Simulation summary

- Ba2Bi2O5 (#14), uniaxial strain ε = +0.75% along [010]: SevenNet-0+D3(BJ) (machine-learned potential) average volume per atom 18.8 Å3/atom
- HfZrTi2Te8 (P2/m), -0.75% uniaxial strain along [100]: r²SCAN+D3(BJ) average volume per atom 28.6 Å3/atom